Computed values

[hybrid DFT (HSE06)] Cu3TiS4 [I-42m, No. 121], V_Cu (q = 0) (site 1 of 2), 32-atom host supercell: DOS near E_F (about ±0.4 eV) = 0.603 states/eV per atom
[DFT (PBEsol)] ilmenite TiNiO3, Cd_Ni, 1/8 substitution (remark: not the ground state): M_tot per cell = 14 Bohr magnetons, largest atomic spin magnetic moment = 1.515 Bohr magnetons
[PET-MAD-S 1.6 (machine-learned potential)] Al5CuRh6 (010) surface [Cmmm, No. 65], slab thickness = 6.3 Å: surface energy = 2.32 J/m²
[DFT (LDA)] SnNaF2Cl (001) surface [P2_1/m, No. 11], slab thickness = 7.7 Å: E_vac − E_VBM = 6.14 eV
[DFT (r2SCAN)] CuNiCoTi [Pmmm, No. 47], Fe_Cu, 1/8 substitution: length of lattice vector a = 3.376 Å, b-axis lattice constant = 3.628 Å, c = 3.790 Å, mean distance between the dopant and its 12 nearest neighbours = 2.545 Å, change in cell volume per atom = 0.257 %
[PET-OMAD-S (machine-learned potential)] Sn2Cu4Sc3 [P31m, No. 157], V_Sc (q = 0), 27-atom supercell, referenced to the pure elements: formation energy E_f = 2.42 eV
[hybrid DFT (HSE06)] K3H2F [I4/mmm, No. 139], O_F, 1/9 substitution: calculated largest energy gap near the Fermi level = 3.063 eV, calculated HOMO-LUMO gap = 1.995 eV, M_tot per cell = 1 Bohr magnetons, largest atomic spin magnetic moment = 0.945 Bohr magnetons
[DFT (r2SCAN)] calcium-intercalated graphite (CaC6), (10-10) slab, slab thickness = 6.2 Å: mean nearest-neighbor separation = 1.558 Å, film thickness (nucleus to nucleus) = 6.386 Å, smallest interatomic separation = 1.289 Å
[hybrid DFT (HSE06)] PdRhIr (10-10) surface [P-3m1, No. 164], slab thickness = 9.4 Å: work function = 5.07 eV
[hybrid DFT (HSE06)] Ca3MnGa3Ge2, (10-10) film, about 12 Å thick (on the ordered crystal's own axes), with Sr for the outermost Ca: DOS near E_F (about ±0.2 eV) = 0.296 states/eV per atom, spin polarization near E_F = -16.30 %, largest atomic spin magnetic moment = 4.195 Bohr magnetons
[hybrid DFT (HSE06)] M-type TaLuO4 [C2/c, No. 15], Ru_Lu, 1/4 substitution: substitution energy = 9.07 eV
[DFT (r2SCAN)] CoYb3 (100) surface [Pnma, No. 62], slab thickness = 3.6 Å: largest atomic spin magnetic moment = 1.442 Bohr magnetons